Calculated properties

[rSCAN] tetragonal YCaCuNa₂S₄ (space group No. 111) (remark: doubtful: it includes the strain energy of another functional's geometry): energy of mixing from Na3CaYS4 and Cu3CaYS4 in the P-43m structure = -22.14 meV/atom